{"compound": "SbSeS5", "space_group": "P1", "system": "interstitial H", "method": "the study of a defect in DD-RSH-CAM (with r²SCAN+rVV10's lattice and size correction)", "E_f(H_i⁺) at the VBM (DD-RSH-CAM, relative to H2 gas) [eV]": -0.13}
{"compound": "AlNbO3", "space_group": "P-62m, #189", "system": "H interstitial (H_i)", "method": "the study of a defect in DD-RSH-CAM (with r²SCAN's lattice and size correction)", "E_f(H_i⁺) at the VBM (DD-RSH-CAM, relative to H2 gas) [eV]": 0.70}
{"compound": "Sb2O(SO4)(TeO3)", "space_group": "P-1, #2", "system": "H interstitial (H_i)", "method": "the study of a defect in DD-RSH-CAM (with r²SCAN's lattice and size correction)", "E_f(H_i⁺) at the VBM (DD-RSH-CAM, relative to H2 gas) [eV]": -2.65}
{"compound": "Na3Cd2TaO6", "space_group": "C2/m", "system": "interstitial H", "method": "the study of a defect in DD-RSH-CAM (with r²SCAN+rVV10's lattice and size correction)", "E_f(H_i⁺) at the VBM (DD-RSH-CAM, relative to H2 gas) [eV]": -2.88}
{"compound": "Be2GaAlSbAsTe2", "space_group": "R3m, #160", "system": "H interstitial (H_i)", "method": "the study of a defect in DD-RSH-CAM (with r²SCAN+rVV10's lattice and size correction)", "E_f(H_i⁺) at the VBM (DD-RSH-CAM, relative to H2 gas) [eV]": 1.54}